DFT results

| compound | space group | case | method | remark | result |
|---|---|---|---|---|---|
| bare Mo(110) | - | reaction CH3S* → CH3* + S* at a full inhibitor layer of methanethiol (bound by MeSH → CH3S* + ½ H2; 7.8 per nm²), 1.54 nm² cell | transition-state theory on rev-vdW-DF2//r2SCAN+rVV10 | r2SCAN+rVV10 missed its lab check on layers' densities and losses | Arrhenius activation energy of the forward reaction (250 °C) 0.60 eV; log10 of the rate constant of the forward reaction in s⁻¹ (250 °C) 7.3; log10 of the forward rate per site in s⁻¹, ignoring the reverse reaction (250 °C) 7.3 |
| [Cu(C₂F₃O₂)(H₂O)₃] in aqueous solution | - | distorted tetrahedral, singlet, ligand bound by 1 carboxyl O; ligand, in any protonation state: trifluoroacetate | B3LYP-D4/C-PCM with no outer waters | - | bond length from Cu to the ligand's carboxyl O 2.011 Å; shortest bond length from Cu to water 2.083 Å; longest bond length from Cu to water 2.307 Å |
| amorphous WO3 with 4.1 OH per nm² (a model of tungsten's native oxide) | - | reaction O-H* + MoO2Cl2 → O-MoO2Cl* + HCl at a full inhibitor layer of (dimethylamino)trimethylsilane (bound by SiMe3(NMe2) + H* → SiC3H9* + C2H7N; 2.7 per nm²), 1.46 nm² cell, gas at 10 Pa | transition-state theory on ωB97M-V//r2SCAN+rVV10 | not checked against measurements; from a constrained structure, not a true saddle; one patch of a glass that a learned potential made; the products lie above the transition state; with estimated vibrations | Arrhenius activation energy of the reaction from the adsorbed state (400 °C) 1.25 eV; log10 of the rate constant of the reaction from the adsorbed state in s⁻¹ (400 °C) 2.4; log10 of the reaction probability per collision (400 °C) -11.8 |
| Ti₂N (titanium nitride) | P4₂/mnm | interstitial fluorine diffusion, highest saddle point on the [001] migration path, F adjacent to 4 Ti and 4 N | DFT-r2SCAN | - | shortest F-Ti distance 2.08 Å; shortest F-N distance 2.58 Å; distance of F from the nearest ideal Ti site 1.93 Å; length of F's hop 1.51 Å |
| indium zinc oxide (amorphous, 1 In per 3 Zn) | - | O atom (of a hydroxyl; neighbours Zn at 2.08 Å (which has 4 O), Zn at 2.09 Å (4 O), In at 2.32 Å (5 O); H at 0.974 Å; 0.97 Å from the defect) at an O vacancy holding two H (charge +2; as one H on metal and a hydroxyl; the missing O was bonded to 3 In and 1 Zn; nearest metals Zn at 2.1 Å, In at 2.1 Å, In at 2.2 Å, In at 2.7 Å and Zn at 2.8 Å) | LAK on r2SCAN geometries | such values missed their lab check; a learned potential made the glass | quadrupole coupling C_Q of ¹⁷O -6.12 MHz; field-gradient asymmetry η 0.35 |
| β-Si₃N₄(0001) with NH₂ and NH coverages of 6.0 and 6.0 nm⁻² | - | band of the C-H stretch of CH3 bonded to N (the highest in wavenumber of 3 such; one mode per cell) at the reacting site after the step N-H* + SiMe2(NMe2)2 → N-SiMe(NMe2)2* + CH4, 1.5 nm² supercell | r2SCAN+rVV10 | not checked against measurements; the product may have lower forms | infrared intensity (per cell, field normal to the surface) 5.2 km/mol |
| gallium zinc oxide (amorphous, 1 Ga per 5 Zn) | - | Zn atom (bonded to 4 O; 2.41 Å from the defect) at interstitial H (charge -1; as a hydroxyl; nearest metals Zn at 2.4 Å, Zn at 2.4 Å, Zn at 2.4 Å, Ga at 2.9 Å and Zn at 2.9 Å) | LAK on r2SCAN geometries | such values missed their lab check; a learned potential made the glass; metals trap two of the electrons, and in HSE06 such forms are almost never as stable as charge +1; the sign means little, as η is near 1 | quadrupole coupling C_Q of ⁶⁷Zn -24.9 MHz |
| Ni-Al compound NiAl | Pm-3m | bound S–vacancy pair, with the vacancy on the Al site,, S coordination: 8 Ni + 6 Al | DFT-r2SCAN | not checked against measurements; the lone vacancy reconstructs, with one Ni atom moved from its own site to a site of Al | binding energy of interstitial S to the vacancy (positive if they attract, without zero-point energy) 3.79 eV; binding energy of interstitial S to the vacancy (positive if they attract, with zero-point energy) 3.85 eV |
| layered hexagonal (held flat) AlN with In on 16.7% of the cation sites, with the dopants filling adjacent basal planes in turn | - | stress-free, Al40In8N48 cell | DFT-PBEsol | not checked against measurements | lattice constant a 3.382 Å; lattice constant c 4.331 Å |
| breaking of the Sc-O bond in a cluster model of Sc₂O₃, Sc(OH)₂(H₂O)-OSc(OH)₂(H₂O), by aqueous H₂O₂ along a pathway that preserves the latter's O-O bond | - | plus 3 explicit H2O, etchant conc. 1 M, route beginning with attachment of the incoming group to the metal | ωB97M-V/SMD//B3LYP-D4 | this method missed its lab check; includes the metal's uptake of water; the metal may hold too few waters; forms with a further bridge, which can be much lower, were left out | electronic energy of the product complex relative to the separated reactants -131.4 kJ/mol |
| α-quartz SiO₂ | - | strontium at the silicon position (Sr(Si)) | DFT-HSE06 | this charge state isn't settled | distance from the Sr atom to its nearest neighbour, O (charge +4) 2.39 Å; displacement of the Sr atom from the lattice site (charge +4) 2.27 Å; distance from the Sr atom to its nearest neighbour, O (charge +3) 2.20 Å; displacement of the Sr atom from the lattice site (charge +3) 2.00 Å; distance from the Sr atom to its nearest neighbour, O (charge +1) 2.32 Å; displacement of the Sr atom from the lattice site (charge +1) 1.75 Å |
| rutile-structured TiO₂ with Ti-site co-substitution of 1 La and 1 Sb per 8-f.u. supercell | - | most stable configuration found, cell and ions fully relaxed, C2 symmetry, ideal rutile axes (a ≤ b) | r2SCAN+rVV10 | this method missed its lab check; the rutile cell is partly reconstructed; functionals give different forms of the rutile cell; the cell is polar, so this may be a frozen ferroelectric's response; undoped rutile TiO2 comes out much too soft | soft-mode frequency along a 244 cm-1; soft-mode frequency along b 244 cm-1; soft-mode frequency along c 86 cm-1; soft-mode share of the ionic permittivity along a 0.22; soft-mode share of the ionic permittivity along b 0.22; soft-mode share of the ionic permittivity along c 0.41 |
| isolated slab with 8 metal-atom layers built from bulk P42/nmc HfO₂ in the (100) orientation | - | indexed using lattice constants 3.6 × 3.6 × 5.2 Å, double-sided O adsorption as peroxo species, +1 O per face per lateral cell of 37 Å² | LDA on r2SCAN+rVV10 geometries | not checked against measurements; it may have no barrier to the lower form; only metastable | surface energy (mean of both faces, relative to the crystal and free O2 at 0 K) 1.65 J/m2; energy relative to the bulk monoclinic (P21/c) phase and free O2 at 0 K 587.3 meV per cation; magnitude of the difference between its faces' vacuum levels 0.00 eV |
| the gas-phase reaction Ga(CF3)Cl2 → GaCl2 + CF3 | - | - | PBE0-D3(BJ) | not checked against measurements | bond dissociation enthalpy at 298 K 260.0 kJ/mol; reaction entropy at 298 K and 1 bar 161 J/(mol K) |
| [Sb(C₂O₄)(OH)(H₂O)] in aqueous solution | - | distorted seesaw, singlet, ligand bound by 2 carboxyl O; ligand, in any protonation state: oxalate | ωB97M-V/SMD//B3LYP-D4 with no outer waters | - | intrinsic atomic orbital charge on Sb 1.71 e; intrinsic atomic orbital charge on the oxalate ligand -1.37 e; intrinsic atomic orbital charge on the hydroxide ligand -0.50 e; intrinsic atomic orbital charge on the water ligand 0.15 e; intrinsic atomic orbital charge on the most positive H 0.437 e |
| gas-phase dissociative ionization e⁻ + AlMe2(CH2tBu) → AlMe2 + CH2tBu⁺ (rearranged) + 2 e⁻ | - | - | ωB97M-V//ωB97X-D3(BJ) | not checked against measurements | thermochemical threshold energy at 0 K 9.86 eV |
| gaseous B(CF3)Cl2⁻ | - | doublet, anion of: dichloro(trifluoromethyl)borane | ωB97X-D3(BJ) | - | B-C distance 1.607 Å; B-Cl distance (center to ligand) 1.834 Å; C-B-Cl angle 113 degrees; Cl-B-Cl angle 114 degrees |
| Hf₂NiP (hafnium nickel phosphide) | P2₁/m | r2SCAN-optimized geometry with lattice parameters b < a < c | DFT-HSE06 | - | product ρλ of resistivity and mean free path (constant mean free path, from the conductivity's mean over directions) 21.9 ×10⁻¹⁶ Ω m² |
| Al(iPr-amd)(CH3) adsorbed on Al-terminated θ-CuAl2(001) | - | iPr-amd: N,N'-diisopropylacetamidinate | rev-vdW-DF2 | - | net Bader charge on the adsorbate -1.13 e; work function change on adsorption (one adsorbate per 1.83 nm²) -0.59 eV; highest harmonic wavenumber of the adsorbate 3047 cm-1 |
| HCHO/NiSi(010) (Ni/Si-terminated, axis convention b < a < c) | - | - | optB88-vdW//rev-vdW-DF2 | the same calculation in rev-vdW-DF2 missed its lab check | adsorption energy (negative if bound) -2.38 eV; formation energy (against CH4(g), H2O(g) and H2(g)) -0.12 eV |
| gas-phase reaction ZrCl3(NEtMe) → ZrHCl3 + MeN=CHMe | - | - | ωB97M-V//PBE0-D3(BJ) | not checked against measurements | reaction enthalpy at 298 K 212.8 kJ/mol; Gibbs energy of reaction at 298 K and 1 bar 164 kJ/mol; Gibbs energy of reaction at 500 K and 1 bar 127 kJ/mol; Gibbs energy of reaction at 700 K and 1 bar 91 kJ/mol |
| gaseous Sr(allyl) | - | name: (allyl)strontium | ωB97X-D3(BJ) | - | zero-point energy 1.856 eV |
| Si-Cl bond scission by HF in the halogen-etched Si model cluster Si(SiH₃)₃-Cl in water | - | 1 M etchant, 3 more waters treated explicitly, associative channel | PBE0-D3(BJ)/SMD//B3LYP-D4 | this method missed its lab check; no saddle was found, so a constrained structure stands in for it | Gibbs energy of the second transition state relative to the separated reactants (Si-Cl breaks, 25 °C) 69.2 kJ/mol |
| an isolated pair of neutral Ca and Tl atoms | - | lowest electronic state found, relative to the separate atoms | scalar-relativistic ωB97M-V | not checked against measurements | interaction energy (0.3 Å apart) 9237.3 eV; interaction energy (0.35 Å apart) 6216.4 eV; interaction energy (0.4 Å apart) 4291.9 eV; interaction energy (0.45 Å apart) 3041.2 eV; interaction energy (0.5 Å apart) 2218.4 eV; interaction energy (0.6 Å apart) 1259.4 eV |